| formula | space group | system | method | remark | Zn 2p BE shift vs. pristine crystal [eV] |
|---|---|---|---|---|---|
| InGaZnO4 | P2/m | P_{O} center, Ga and Zn ordered in rows, charge -1, on the O site with 1 Zn at 1.98 Å and 3 In at 2.15 to 2.17 Å, atom: Zn with 4 O at 2.00 to 2.10 Å and 1 P at 2.17 Å, 2.2 Å from the defect | HSE06 ΔSCF on r2SCAN geometries | such values missed their lab check, which had only other elements | -0.30 |